| Formula | System | Functional | Remark | Mass density [g/cc] | Effective polar optical phonon frequency [1/cm] |
|---|---|---|---|---|---|
| tetragonal (P42/nmc) Hf0.5Zr0.5O2 with Ga on 12.5% of the cation sites and compensating vacancies on 3.12% of the O sites | clamped to the polar phase's (001) plane at -2% biaxial strain, in its own lowest orientation, one quasi-random Hf14Zr14Ga4O62 cell | r²SCAN+rVV10 | the tetragonal cell is distorted, and is tetragonal only on average | 8.098 | 279 |
| monoclinic (P21/c) ZrO2 with Y on 6.25% of the cation sites and Nb on 6.25% of the cation sites | stress-free, one quasi-random Zr28Y2Nb2O64 cell | r²SCAN+rVV10 | - | 5.825 | 341 |
| Y-doped t-Hf0.5Zr0.5O2 (P42/nmc) with 6.25% cation substitution, 1.56% charge-compensating and 1.56% uncompensated O vacancies per O site | stress-free, one quasi-random Hf15Zr15Y2O62 cell | r²SCAN+rVV10 | - | 8.121 | 201 |
| tetragonal (P42/nmc) ZrO2:Mg with Mg at a cation-site fraction of 9.38% and compensating V_O at an O-site fraction of 4.69% | stress-free, one quasi-random Zr29Mg3O61 cell | r²SCAN+rVV10 | - | 5.808 | 236 |